a Si dangling bond (backed by two Si and one Ge) with added SH near the interface of SiO2 on Si0.5Ge0.5(001) strained to Si (Si₀.₅Ge₀.₅ side of interface 2, d = 0.8 Å) was studied in hybrid DFT (HSE06) (remark: one site in one model; shallow levels aren't counted; a lower structure may be missing; its depth differs with its charge), where its stable charge across the gap of Si0.5Ge0.5 equals 0.00 e.